K2NaLaF6 [P4/mcc, tetragonal] / BLYP+D3 / configurational energy (I4/m ordering taken as zero) 62.94 meV per atom